| Crystal | Space group | Theory | Result |
|---|---|---|---|
| monoclinic C17H15ClO2 | P21 | r2SCAN+rVV10 | average net Bader charge per C atom 0.10 e; average net Bader charge per H atom 0.06 e; average net Bader charge per O atom -1.18 e; average net Bader charge per Cl atom -0.25 e |
| orthorhombic Mg6Zn2In | Immm | r2SCAN | average net Bader charge per Mg atom 1.33 e; average net Bader charge per Zn atom -2.53 e; average net Bader charge per In atom -2.94 e |
| tetragonal La2Pt4GeSi3 | P-4m2 | r2SCAN | average net Bader charge per La atom 1.64 e; average net Bader charge per Pt atom -1.41 e; average net Bader charge per Ge atom 0.32 e; average net Bader charge per Si atom 0.69 e |
| orthorhombic NaSr2BiS4 | Imma | r2SCAN+rVV10 | average net Bader charge per Na atom 0.86 e; average net Bader charge per Sr atom 1.51 e; average net Bader charge per Bi atom 1.39 e; average net Bader charge per S atom -1.32 e |
| tetragonal Sr2Pd3AgGe4 | P-4m2 | r2SCAN | average net Bader charge per Sr atom 1.41 e; average net Bader charge per Pd atom -0.73 e; average net Bader charge per Ag atom -0.31 e; average net Bader charge per Ge atom -0.08 e |
| CaRh4Sb2 | P42/mnm | r2SCAN | average net Bader charge per Ca atom 1.42 e; average net Bader charge per Rh atom -0.43 e; average net Bader charge per Sb atom 0.16 e |
| triclinic C34H20CaO8 | P-1 | r2SCAN+rVV10 | average net Bader charge per Ca atom 1.68 e; average net Bader charge per H atom 0.12 e; average net Bader charge per C atom 0.18 e; average net Bader charge per O atom -1.28 e |
| cubic LuRhZn4 | F-43m | r2SCAN | average net Bader charge per Lu atom 1.60 e; average net Bader charge per Rh atom -0.92 e; average net Bader charge per Zn atom -0.17 e |
| monoclinic Y6PtSe2S3 | C2/m | r2SCAN | average net Bader charge per Y atom 1.76 e; average net Bader charge per Pt atom -2.41 e; average net Bader charge per Se atom -1.57 e; average net Bader charge per S atom -1.67 e |
| BaIn3Bi3 | R-3 | r2SCAN+rVV10 | average net Bader charge per Ba atom 1.26 e; average net Bader charge per In atom 0.19 e; average net Bader charge per Bi atom -0.61 e |
| orthorhombic MgTi2Pt3 | Cmmm | r2SCAN | average net Bader charge per Mg atom 1.60 e; average net Bader charge per Ti atom 1.47 e; average net Bader charge per Pt atom -1.52 e |
| tetragonal HfNbRu2 | P4/mmm | r2SCAN | average net Bader charge per Hf atom 1.55 e; average net Bader charge per Nb atom 1.13 e; average net Bader charge per Ru atom -1.34 e |